Sc2InN3 (P4/mmm) (+4.5% uniaxial strain along [001]) was studied in DFT-PBEsol, where its energy relative to the unstrained structure equals 16.94 meV atom⁻¹ and its uniaxial stress (tension positive) equals 9.622 GPa.
Within DFT-PBE, SrLuCuS3 (Cmcm) (+1.5% biaxial strain in the (001) plane) is found to have a calculated energy gap of 1.39 eV.